Task: estimate the DFT-r2SCAN result for Ag substituting for Pt in Sc4Pt2PdCu [R-3m] (1 in 8).
Answer: substitution energy E_sub 2.27 eV

Task: estimate the r2SCAN-L result for a sheet of Pd3NiSe8 [C2/m] (1 layer).
Answer: electron affinity χ 4.84 eV

Q: What does SevenNet-l3i5 (machine-learned potential) give for the neutral B_i defect in Al8Cu4U [I4/mmm, No. 139] (26-atom supercell, referenced to the pure elements)?
A: The defect formation enthalpy ΔH_f is 0.86 eV.

Q: What does DFT-r2SCAN give for the Ta_V defect in palmierite-type O8Sr3V2 (1/4 substitution)?
A: The unit cell dimension a is 5.705 angstrom, the lattice parameter c is 20.15 angstrom, the mean dopant-site bond length (CN = 4) is 1.842 angstrom and the volumetric strain based on volume per atom is 3.041 %.

Q: What does r2SCAN+SOC give for the P_Ge defect (site 4 of 8) in ordered Sn0.1875Si0.3125Ge0.5 [R3m, No. 160] (dopant: P, 12.5%)?
A: The DOS near E_F (about ±0.4 eV) is 0.105 states/eV per atom.

Q: What does r2SCAN+SOC give for the (010) face of Mo2TaW [Imm2, No. 44] (film thickness 4.5 Å)?
A: The DOS near E_F (about ±0.2 eV) is 1.223 states/eV per atom.

Q: What does DFT-r2SCAN give for Al6NbRh3W2 [Cmmm, No. 65]?
A: The theoretical density is 8.894 g cm⁻³, the nearest-neighbor distance averaged over all atoms is 2.599 angstrom, the unit cell dimension a is 4.072 angstrom, the lattice parameter b is 12.14 angstrom, the lattice parameter c is 7.035 angstrom and the mean bond length at the Nb site for 12-fold coordination is 2.864 angstrom.

Task: estimate the DFT-r2SCAN result for Rh substituting for Ru in Ba3LaRu2O9 [P63/mmc] (1 in 4) (remark: doubtful: the cells may be in different spin or electronic states, so their differences needn't come from the stated change).
Answer: lattice parameter c 15.09 angstrom and volumetric strain based on volume per atom 0.847 %

Task: estimate the DFT-HSE06 result for the neutral Cs_i defect in Cs2HgI4 [P21, No. 4] (supercell size: 28 atoms).
Answer: theoretical largest gap near E_F 1.774 eV, theoretical E_LUMO − E_HOMO 0.636 eV and maximum atom-resolved spin moment 0.321 μ_B

Q: What does DFT-r2SCAN give for the (10-10) face of MnP2Ti6 [P-62m, No. 189] (film thickness 17.6 Å) (remark: doubtful)?
A: The electron work function is 3.57 eV.

Task: estimate the DFT-r2SCAN result for the neutral Ag_Au defect (site 2 of 3) in AgAu4Ba2Si3 [P-4m2, No. 115] (supercell size: 30 atoms).
Answer: DOS near E_F (about ±0.4 eV) 0.384 states/eV per atom

Q: What does WC give for the (100) face of CoGeSiTi [Pmn21, No. 31] (film thickness 7.6 Å)?
A: The electron work function is 4.53 eV.

Task: estimate the DFT-PBEsol result for a neutral Al vacancy (site 6 of 6) in RuNiCu4Al6 [P4mm] (48-atom cell, from the pure elements).
Answer: defect formation enthalpy ΔH_f 3.54 eV

Q: What does optB88-vdW give for the (100) face of Au5Ba2Ga [I4mm, No. 107] (film thickness 9.8 Å)?
A: The electron work function is 4.11 eV.

Task: estimate the MACE-MPA-0 (machine-learned potential) result for AlGaNa2O4 [I-4, No. 82].
Answer: modulus of rigidity (Hill average) 35.73 GPa, E_Hill 92.24 GPa, elastic constant C11 139.6 GPa, elastic constant C12 41.71 GPa, elastic constant C13 63.37 GPa and elastic constant C33 72.93 GPa

Task: estimate the DFT-PBEsol result for Al2CuTi [P4/mmm, No. 123] (remark: doubtful: the average over energy may be far from the value at the Fermi level itself, and can even change the other way).
Answer: DOS near E_F (about ±0.4 eV) 0.488 states/eV per atom